Simulation summary

At the LDA level, HfZrAl (Ima2) shows a computed band gap Eg of 0.00 eV. At the AM05 level, 14H-SiC (remark: doubtful: it includes the strain energy of another functional's geometry) shows an E_f of -0.26 eV atom⁻¹. Experimentally, SiC (3C, F-43m) has a formation enthalpy of -62.7 kJ/mol (298 K). According to GGA-PBE, a sheet of ScSbSeTe2 (remark: without LO-TO splitting) has a highest-frequency Γ mode without LO–TO splitting of 236 cm-1. According to GGA-PBEsol, Pt₂PdCoSi₄ (Pm, monoclinic) has an E_f of -0.70 eV atom⁻¹. At the r²SCAN level, Mn₆AuGaC₂ (P4/mmm, tetragonal) (+0.5% biaxial strain in the (100) plane) shows a total magnetic moment per atom of 1.86 μB/atom. According to r²SCAN, Sr₂HfZrO₆ (P4/m, tetragonal) (on the lattice of Sr2HfTiO6) has a conduction-band effective mass of 0.50 m_0. According to PBE+D3(BJ), trigonal Te (P3221) (+1.2% uniaxial strain along [0001]) has a lowest Γ-point phonon frequency excluding acoustic modes (imaginary reported as negative) of 79.89 cm-1. At the GFN1-xTB (tight binding) level, SnC₅Si₂ (Cm, monoclinic) (remark: doubtful: it relaxed to a cell whose proportions differ from the given one's by over 8%) shows a lowest Γ-point phonon frequency excluding acoustic modes (imaginary reported as negative) of 148.4 cm-1.